{"formula": "reduced-density amorphous InGaZnO₄ (ρ = 5.24 g cm⁻³)", "case": "O atom (bonded to 2 Ga and 1 Zn at 1.81 to 1.95 Å), pristine structure from quench run 1", "xc": "r2SCAN meta-GGA", "remark": "such values missed their lab check; a learned potential made the glass", "quadrupole coupling C_Q of ¹⁷O [MHz]": 5.18, "field-gradient asymmetry η": 0.21}